[r2SCAN-D4//ωB97X-D3(BJ)] gas-phase dissociative ionization e⁻ + cod → C8H11 (SMILES [CH]1/C=C\CC/C=C\C1) + H⁺ + 2 e⁻, parent molecule: 1,5-cyclooctadiene: thermochemical threshold at 0 K = 16.91 eV
[PBE0-D3(BJ)//ωB97X-D3(BJ)] the gas-phase dissociative electron attachment e⁻ + α-terpinene → C10H15 (SMILES C[C](C)C1=CC=C(C)CC1) + H⁻, parent molecule: 1-isopropyl-4-methyl-1,3-cyclohexadiene (remark: not checked against measurements): thermochemical threshold at 0 K = 2.45 eV
[r2SCAN-D4//ωB97X-D3(BJ)] O⁻ production by DEA to gas-phase COI₂ with CI₂ as the neutral fragment (remark: not checked against measurements): thermochemical threshold at 0 K = 5.96 eV
[PBE0-D3(BJ)//ωB97X-D3(BJ)] dissociative electron ionisation of an isolated IrO₂H₂ molecule giving neutral IrO₂H, H⁺ and 2 outgoing electrons (remark: not checked against measurements): thermochemical threshold at 0 K = 15.53 eV
[B2GP-PLYP-D3(BJ)//ωB97X-D3(BJ)] the gas-phase dissociative ionization e⁻ + AsH2(NMe2) → AsH2 + NMe2⁺ + 2 e⁻ (remark: not checked against measurements; a ground state's spin is unsure; the ion is taken intact, though it has a lower isomer): thermochemical threshold at 0 K = 11.09 eV
[ωB97M-V//ωB97X-D3(BJ)] dissociative electron ionisation of an isolated TaClBr molecule giving neutral TaCl, Br⁺ and 2 outgoing electrons (remark: not checked against measurements; includes a large, rough spin-orbit shift; a ground state's spin is unsure): thermochemical threshold at 0 K = 15.87 eV
[PBE0-D3(BJ)//ωB97X-D3(BJ)] gas-phase ion-pair formation e⁻ + ReO(NMe2) → ReO⁻ + NMe2⁺ + e⁻ (remark: not checked against measurements; a ground state's spin is unsure; the ion is taken intact, though it has a lower isomer): thermochemical threshold at 0 K = 11.07 eV
[B2GP-PLYP-D3(BJ)//ωB97X-D3(BJ)] the gas-phase ion-pair formation e⁻ + Rh(OMe)3 → Rh(OMe)2⁻ (rearranged) + OCH3⁺ (rearranged) + e⁻ (remark: not checked against measurements): thermochemical threshold at 0 K = 7.86 eV
[PBE0-D3(BJ)//ωB97X-D3(BJ)] gas-phase dissociative electron attachment e⁻ + GeMe3(NSi2H6) → GeMe2(NSi2H6) + CH3⁻ (remark: not checked against measurements): thermochemical threshold at 0 K = 3.40 eV
[CCSD(T)//ωB97X-D3(BJ)] gas-phase dissociative electron attachment e⁻ + W(NMe2) → W + NMe2⁻ (remark: not checked against measurements; includes a large, rough spin-orbit shift; a ground state's spin is unsure): thermochemical threshold at 0 K = 3.06 eV
[CCSD(T)//ωB97X-D3(BJ)] gas-phase dissociative ionization e⁻ + InMe(vinyl) → InMe⁺ + C2H3 + 2 e⁻ (remark: not checked against measurements): thermochemical threshold at 0 K = 8.81 eV
[r2SCAN-D4//ωB97X-D3(BJ)] the gas-phase dissociative electron attachment e⁻ + WH2F3 → WHF3 + H⁻ (remark: not checked against measurements): thermochemical threshold at 0 K = 1.58 eV